First-principles data

Task: estimate the mBEEF result for Pt4Se3SO16 [Imm2] (remark: doubtful: it includes the strain energy of another functional's geometry).
Answer: mixing enthalpy with respect to Cmcm PtSeO4 and Cmcm PtSO4 1.001 meV per atom